We ran r2SCAN on a substitutionally disordered alloy of HfN0.5C0.5 [Fm-3m] and found that its alloy interaction parameter is -0.592 eV per shared site, its volumetric mass density is 13.18 g/cm^3 and its V/V_Vegard − 1 is 0.2 %.